formula, space group, case, functional, remark, result
ZrTiNb4N6, C2, at 3 GPa, WC, -, "near-Fermi-level density of states (DOS, window half-width ≈ 0.4 eV) 0.378 states/eV per atom"
Ta₃SbSe₁₆I₂, No. 22, in the Ta₃NbSe₁₆I₂ lattice, DFT (PBE), -, "near-Fermi-level density of states (DOS, window half-width ≈ 0.4 eV) 0.310 states/eV per atom"
InCuO, No. 39, -, DFT (PBE), -, "near-Fermi-level density of states (DOS, window half-width ≈ 0.4 eV) 0.199 states/eV per atom"
WReO6, P4/mmm, -, DFT-LDA, doubtful, "near-Fermi-level density of states (DOS, window half-width ≈ 0.4 eV) 0.162 states/eV per atom"
Ta3NbC4, C2/c, -, DFT (PBE), -, "near-Fermi-level density of states (DOS, window half-width ≈ 0.4 eV) 0.334 states/eV per atom; energy relative to the C2/m ordering with 42% unlike pairs 0.065 meV/atom"
HfRu₂IrO₈, No. 12, -, TPSS, -, "near-Fermi-level density of states (DOS, window half-width ≈ 0.4 eV) 0.608 states/eV per atom"
MnFe₂PdNi₈, No. 99, -, DFT (r2SCAN), -, "near-Fermi-level density of states (DOS, window half-width ≈ 0.4 eV) 0.564 states/eV per atom; spin polarization near EF -48.66 %; maximum local spin moment 3.708 Bohr magnetons"
Ta₆CN₂, No. 162, "P3̄1m ordered phase, 33% dissimilar pairs", DFT (PBE), -, "near-Fermi-level density of states (DOS, window half-width ≈ 0.4 eV) 0.320 states/eV per atom; energy relative to the ordered P312 structure 6.657 meV/atom"